First-principles data

Q: What does PBEsol give for Mg3ZnSTe3 (space group R3m, #160) (remark: without LO-TO splitting)?
A: The highest-frequency Γ mode without LO–TO splitting is 297 cm-1.